DFT results

| Crystal | Case | Theory | Remark | Result |
|---|---|---|---|---|
| gas-phase dissociative electron attachment e⁻ + PhCF3 → C7H5F2 (SMILES F[C](F)c1ccccc1) + F⁻ | parent molecule: trifluoromethylbenzene | r²SCAN-D4//ωB97X-D3(BJ) | not checked against measurements | thermochemical threshold energy at 0 K 1.56 eV |
| gaseous Ru(allyl)(CO) | name: (allyl)(carbonyl)ruthenium | binary-encounter-Bethe (BEB) theory on Hartree-Fock orbitals with an ωB97M-V threshold | not checked against measurements; Hartree-Fock's electronic state may differ from DFT's | electron-impact ionization rate coefficient (Maxwellian electrons, kT = 2 eV) 7e-16 m³/s; electron-impact ionization rate coefficient (Maxwellian electrons, kT = 3 eV) 4.5e-15 m³/s; electron-impact ionization rate coefficient (Maxwellian electrons, kT = 5 eV) 2.4e-14 m³/s; electron-impact ionization rate coefficient (Maxwellian electrons, kT = 10 eV) 1.1e-13 m³/s |